Calculated properties

oxygen vacancy with 2 incorporated hydrogen atoms near the interface of amorphous Al2O3 on amorphous SiO2, a-Al2O3 side of interface 1, d = 1.2 Å | r2SCAN meta-GGA (remark: one site in one model; a nearby site is lower; a lower state of another sort isn't counted; includes a wider rearrangement of the stack; a lower structure may be missing; the passivant doesn't stay bonded at the defect; an unsure charge correction; not checked against measurements) | binding energy (positive if bound) relative to 2 separate atoms of interstitial H 2.1 Å into the amorphous Al2O3, Fermi level at the VBM of amorphous Al2O3 0.51 eV